Simulation summary

We ran SevenNet-l3i5 (machine-learned potential) on ordered Rb3In0.5Al0.5O3 (Cm) and found that its enthalpy of formation is -1.63 eV atom⁻¹.
We ran PBE on Sm4Co3Ga16 (P4/mmm) and found that its enthalpy of formation is -0.51 eV atom⁻¹.
When TaW2Si6 (C2/m) is calculated with LDA (remark: doubtful: it includes the strain energy of another functional's geometry), the enthalpy of formation is -0.45 eV atom⁻¹.
We ran PBEsol on MgSiN2 (P-6m2) (remark: doubtful) and found that its enthalpy of formation is -0.59 eV atom⁻¹.
When ordered SnS0.5Se0.25Te0.25 (I-4m2) is calculated with r2SCAN, the enthalpy of formation is -0.32 eV atom⁻¹.
We ran PBEsol on Ti3SnO4 (Imm2) and found that its enthalpy of formation is -2.19 eV atom⁻¹.
We ran LAK on ordered SnZr0.5Ti0.5O3 (Pmm2) (remark: doubtful: it includes the strain energy of another functional's geometry) and found that its enthalpy of formation is -2.61 eV atom⁻¹.
When ordered Sn0.1Si0.4Ge0.5 (I-4) is calculated with LDA, the enthalpy of formation is 0.04 eV atom⁻¹.
Measurements on TiSe (phase not stated) find a formation enthalpy of -222 kJ/mol (298.15 K, provisional value, uncertainty 42 kJ/mol, phase homogeneity range uncertain, calorimetry). When TiSe (titanium monoselenide) (P6_3/mmc) is calculated with r2SCAN (remark: doubtful: it includes the strain energy of another functional's geometry), the enthalpy of formation is -1.21 eV atom⁻¹.
When Zr2TiS3Se3 (P3m1) is calculated with rSCAN (remark: doubtful: it includes the strain energy of another functional's geometry), the enthalpy of formation is -1.57 eV atom⁻¹.
When SnSi4C3Ge2 (R3m) is calculated with optB88-vdW, the enthalpy of formation is 0.12 eV atom⁻¹.
We ran revPBE on TaP (P-6m2) (remark: doubtful: it includes the strain energy of another functional's geometry) and found that its enthalpy of formation is -0.90 eV atom⁻¹.
When Li2Co3SbO8 (R-3m) is calculated with PW91 (remark: doubtful: it includes the strain energy of another functional's geometry), the enthalpy of formation is -1.45 eV atom⁻¹.
When As2Te2Se (R3m) is calculated with SevenNet-l3i5+D3(BJ) (machine-learned potential), the enthalpy of formation is -0.05 eV atom⁻¹.
We ran PBEsol on Ta3SbSe10 (Pmm2) and found that its enthalpy of formation is -0.23 eV atom⁻¹.
When TaSnS2Te2 (P-6m2) is calculated with rev-vdW-DF2, the enthalpy of formation is -0.28 eV atom⁻¹.
We ran TPSS on ZnPtSe2 (P-3m1) (remark: doubtful: it includes the strain energy of another functional's geometry) and found that its enthalpy of formation is -0.14 eV atom⁻¹.
When Ag2MnSnO4 (Pc) is calculated with PBE+U, the enthalpy of formation is -1.28 eV atom⁻¹.
When InSc4N5 (R-3m) is calculated with PBE, the enthalpy of formation is -1.43 eV atom⁻¹.
When Pb6S5Se (C2/m) is calculated with PBE (remark: doubtful: it includes the strain energy of another functional's geometry), the enthalpy of formation is -0.62 eV atom⁻¹.
When InGa2PBi2 (I-4m2) is calculated with MACE-MPA-0 (machine-learned potential) (remark: doubtful: it relaxed to a cell whose proportions differ from the given one's by over 8%), the enthalpy of formation is -0.04 eV atom⁻¹.
We ran MACE-MPA-0+D3(BJ) (machine-learned potential) on YSc2Al2N5 (R3m) and found that its enthalpy of formation is -1.64 eV atom⁻¹.
When ZrNbGe2 (Immm) is calculated with PET-OMat-S (machine-learned potential), the enthalpy of formation is -0.41 eV atom⁻¹.
We ran PBE on ordered Sn0.5Ge0.5 (P6_3mc) and found that its enthalpy of formation is 0.05 eV atom⁻¹.
We ran RPBE on HfWVC3 (P-3m1) (P-3m1 order with 0% unlike pairs) (remark: doubtful: it includes the strain energy of another functional's geometry) and found that its enthalpy of formation is -0.40 eV atom⁻¹.
When Mn4Co4CN (P4/mmm) is calculated with r2SCAN (remark: doubtful: it includes the strain energy of another functional's geometry), the enthalpy of formation is -0.02 eV atom⁻¹.
When HfMoSe2Te2 (P2/m) is calculated with rev-vdW-DF2, the enthalpy of formation is -0.59 eV atom⁻¹.
We ran PBE+U on Ba4La2Co6O13 (Fmmm) and found that its enthalpy of formation is -2.35 eV atom⁻¹.
When ordered LaAuGe0.5Sn0.5 (P3m1) is calculated with PBE, the enthalpy of formation is -0.87 eV atom⁻¹.
We ran PBE+U on Ag2MnCoO3 (P2_12_12_1) and found that its enthalpy of formation is -0.98 eV atom⁻¹.
We ran PBEsol on ordered Hf0.5Zr0.5N (Pmmn) (remark: doubtful: it includes the strain energy of another functional's geometry) and found that its enthalpy of formation is -1.92 eV atom⁻¹.
When Ag3Ni3Sn2 (Pmm2) is calculated with AM05, the enthalpy of formation is 0.08 eV atom⁻¹.